First-principles data

hydroxylated monoclinic ZrO2(-111), with 4.5 bridging OH per nm², N atom (in C7H12NZr; bonded to 2 C and Zr, and to Zr of the surface) of the adsorbed product of the step O-Zr(C5H5)(NMe2)2* → O-ZrH(C5H5)(NMe2)* + MeN=CH2 (earlier: ZrCp(NMe2)3 binds at O-H and loses NMe2 as HNMe2), coverage 0.75 per nm² / r2SCAN ΔSCF on r2SCAN+rVV10 geometries (remark: not checked against measurements; the product may have lower forms) / N 1s core-level shift (CLS) vs. gas-phase CpZr(NMe2)3 N bonded to 2 C and Zr, mean of 3 alike atoms: -0.22 eV / initial-state part of the N 1s shift (relative to N bonded to 2 C and Zr in gaseous ZrCp(NMe2)3, a mean over 3 such atoms): 0.79 eV / final-state (screening) part of the N 1s shift (relative to N bonded to 2 C and Zr in gaseous ZrCp(NMe2)3, a mean over 3 such atoms): -1.01 eV
hydroxylated wurtzite ZnO(0001) with a bridging OH density of 5.6 × 10¹⁴ cm⁻², N atom (in C9H17N2Zr; bonded to 2 C and Zr, and to Zn of the surface; one of 2 alike) of the adsorbed product of the step O-H* + ZrCp(NMe2)3 → O-Zr(C5H5)(NMe2)2* + HNMe2, adsorption density 0.92 nm⁻² / PBEsol ΔSCF on r2SCAN+rVV10 geometries (remark: not checked against measurements; the slab has an unscreened polarization field; the product may have lower forms) / N 1s core-level shift (CLS) vs. gas-phase CpZr(NMe2)3 N bonded to 2 C and Zr, mean of 3 alike atoms: -1.83 eV